First-principles data

r²SCAN+rVV10 with independent particles and HSE06's gap, where absorption reaches 1 per μm gives Cs₂ZnGe₃Te₈ [P2₁2₁2₁, No. 19] (structure relaxed with r2SCAN+rVV10) a calculated optical gap of 1.33 eV. When Cs2ZnGe3Te8 (P212121) is measured, the band gap is 1.07 eV (orthorhombic).

r²SCAN+rVV10 with independent particles and HSE06's gap, where absorption reaches 1 per μm gives tetragonal bismuth oxybromide (structure relaxed with r2SCAN+rVV10) (remark: by direct transitions alone, 0.76 eV above the indirect gap) a calculated optical gap of 3.80 eV. As measured, it has an optical gap of 2.63 eV (powder, undoped solvothermal microspheres).

G0W0 and the Bethe-Salpeter equation, for the lowest exciton, which may be dark or indirect gives wulfenite (lead molybdate) (geometry: r2SCAN) (remark: estimated for the indirect exciton, with the direct one at 4.02 eV) a calculated optical gap of 3.91 eV.

G0W0 and the Bethe-Salpeter equation, for the lowest exciton, which may be dark or indirect gives Na₂ZnSn₂S₆ [Fdd2, No. 43] (structure relaxed with r2SCAN+rVV10) a calculated optical gap of 3.16 eV. Experimentally, it has a band gap of 2.71 eV (orthorhombic).

G0W0 and the Wannier-Mott model, for the lowest exciton, which may be dark or indirect gives α-cesium lead chloride (structure relaxed with r2SCAN+rVV10) (remark: with the binding by the Wannier–Mott model) a calculated optical gap of 3.67 eV.

G0W0 and the Bethe-Salpeter equation, for the lowest exciton, which may be dark or indirect predicts that gahnite (zinc aluminate) (geometry: r2SCAN) has a calculated optical gap of 6.77 eV.

r²SCAN+rVV10 with independent particles and HSE06's gap, where absorption reaches 1 per μm gives Cs₂Sb [Pnma, No. 62] (structure relaxed with r2SCAN+rVV10) (remark: by direct transitions alone, 0.22 eV above the indirect gap) a calculated optical gap of 1.10 eV.

r²SCAN with independent particles and HSE06's gap, where absorption reaches 1 per μm predicts that Sr2SnS3F2 [Pnma] (on the r2SCAN structure) has a calculated optical gap of 3.24 eV. Measurements on Sr2SnS3F2 (orthorhombic) find a band gap of 3.06 eV.